K8Li6Be6GeF30 (P3); r2SCAN+rVV10; minimum optical phonon frequency at q = 0: 31 cm⁻¹; top of the phonon spectrum at Γ with the LO–TO correction applied: 933 cm⁻¹